Computed values

[HSE06 with independent particles] NaZn₂InTe₄ in I4̄2m: electronic dielectric constant ε∞ (HSE06, IPA) = 6.52, α at 248 nm based on the HSE06 electronic structure = 86.49 per μm